DFT (PBEsol) predicts that Ta2O5 (tantalum(V) oxide) (Pmmn, No. 59) (under biaxial strain of +1.5% in the (001) plane) has a longest distance from Ta to its first shell of neighbours of 2.227 Å and a strain normal to the (001) plane of -0.383 %.
r2SCAN meta-GGA gives TaVNbCN2 (Amm2, No. 38) a longest distance from Ta to its first shell of neighbours of 2.180 Å.